Simulation summary

At the HSE12 level, the (100) surface of Ruddlesden-Popper Ba2SnO4 [I4/mmm] (6.2 Å film) shows a calculated lowest direct band-gap energy E_dir of 3.796 eV.
At the HISS level, a (100)-oriented BeZnGe2As4 surface [I-42m] (thickness t = 11.1 Å) shows a calculated lowest direct band-gap energy E_dir of 0.188 eV.
According to HISS, Ba3Sc2Bi4 [C2/m] has a calculated lowest direct band-gap energy E_dir of 0.891 eV.
At the HISS level, a (100)-oriented FrRb4H5 surface [Immm] (thickness t = 6.4 Å) shows a calculated lowest direct band-gap energy E_dir of 2.922 eV.
According to hybrid DFT (HSE06), a (11-20)-oriented Ga3Al2P3Sb2 surface [R3m] (thickness t = 8.1 Å) has a calculated lowest direct band-gap energy E_dir of 1.889 eV.
At the DFT-LDA level, a (010)-oriented YHOS surface [P21/m] (thickness t = 7.7 Å) shows a calculated lowest direct band-gap energy E_dir of 2.857 eV.
At the vdW-DF3-opt1 level, a (101)-oriented InGa2Te4 surface [I-42m] (thickness t = 10.9 Å) shows a calculated lowest direct band-gap energy E_dir of 0.270 eV.
According to DFT (r2SCAN), a (100)-oriented Ag2CdGeS4 surface [I-42m] (thickness t = 5.6 Å) has a calculated lowest direct band-gap energy E_dir of 1.660 eV. When bulk Ag2CdGeS4 (orthorhombic, Pna2_1, Pna21) is measured, the band gap is 2.32 eV.